BEEF-vdW run on monoclinic AgAuPd(100) surface in C2, #5, 6.9 Å film finished: density of states within about 0.2 eV of the Fermi level = 0.406 states/eV per atom